Calculated properties

## Ir in Fm-3m, Ru solute atom at the (111) surface, surface: vicinal (332) (unreconstructed), step: B (close-packed, triangular microfacet), terrace width: 12.5 Å, line density: 1 Ru/8.1 Å of step, site: substitutional Ru_Ir (top layer, mid-terrace)
PBEsol results
perpendicular distance d<sub>⊥</sub> above the bulk-terminated terrace: -0.10 Å
d<sub>min</sub>(Ru-Ir): 2.63 Å

## Rh in Fm-3m, solute Mn on the (111) surface, unreconstructed, with the B step (close-packed, with a triangular microfacet), on the vicinal (332) surface with terraces 12.3 Å wide, one Mn per 8.0 Å of step, with Mn as an adatom on the terrace, in an hcp hollow
PBEsol results
perpendicular distance d<sub>⊥</sub> above the bulk-terminated terrace: 1.81 Å
d<sub>min</sub>(Mn-Rh): 2.45 Å